Computed values

compound  space group  theory  remark  total magnetic moment per atom [μ_B/atom]
Li₅GeP₃  C2/c, no. 15  r2SCAN  -  0.00
HfZn  Cmcm, no. 63  r2SCAN  -  0.00
Tm2GaTe  Cmcm  r2SCAN  4f moments left out  0.00
NaSbP2S6  P21  r2SCAN+rVV10  -  0.00